Simulation summary

DFT-HSE06 predicts that Cs3Rb2AuBi2 [R-3m] has a calculated band gap of 0.97 eV.